Crystal & Space group & Functional & Remark & Result \\
\hline
SnHgAgCuS$_4$ & I$\bar{4}$ & HSE06 hybrid DFT & - & calculated bandgap energy 0.87 eV \\
PtSnTiHfSe$_8$ & P2/m & HSE06+D3(BJ) & doubtful: the cell and its end members may not have kept one structure & ΔE$_{mix}$ vs. P2/m Hf$_2$SnPtSe$_8$ and P2/m Ti$_2$SnPtSe$_8$ 1.186 meV/atom \\
Mg$_3$CdS$_3$Se & R3m & DFT (PBEsol) & - & enthalpy of formation -1.17 eV/atom \\
Al$_2$In$_3$N$_3$P$_2$ & Cm & HSE06 hybrid DFT & - & hole effective mass m$_h$* harmonically averaged over directions 0.454 m₀ \\